Within r²SCAN, CuFe3Cr8S16 (R3m) is found to have a theoretical whole band gap of the insulating spin of 1.02 eV.

Within r²SCAN, Ba3Tm2OsO9 (P-3m1) (remark: 4f levels left out) is found to have a theoretical whole band gap of the insulating spin of 1.65 eV.

Bi2CrSe4 (C2/m) was studied in r2SCAN+rVV10, where its theoretical whole band gap of the insulating spin equals 1.48 eV.

BaSr7CoFe7O24 (R3m) was studied in r2SCAN+U, where its theoretical whole band gap of the insulating spin equals 0.40 eV.